Simulation summary

Formula	Symmetry	Functional	Bulk modulus [GPa]	measured
BaAuZnGe2	No. 119	r2SCAN	67	-
Ag2ScAlSe4	No. 31	r2SCAN+rVV10	47	-
VCuAl	No. 129	r2SCAN	152	-
Mg14ZnFeO16	No. 47	r2SCAN+U	169	-
Ba3Al2ZrO8	No. 164	r2SCAN	110	-
SrMg2Au4Al	No. 166	r2SCAN	68	-
V3Ru4Ge	No. 166	r2SCAN	250	-
MnSn2F6	No. 15	r2SCAN+U	11	-
aluminium selenide	No. 109	r2SCAN+rVV10	30	-
Sc6As5Se	C2/m	r2SCAN	92	-
Cu2ZrSe3	No. 12	r2SCAN	52	-
hcp scandium	-	r2SCAN	57	bulk modulus = 58.4 GPa (hcp, 298 K)